formula  space group  functional  remark  energy of mixing from Si6CGe5 and Si6CSn5 in the C2 structure [meV/atom]
C1 Ge2 Si6 Sn3  C2, monoclinic  WC  doubtful: it includes the strain energy of another functional's geometry  48.81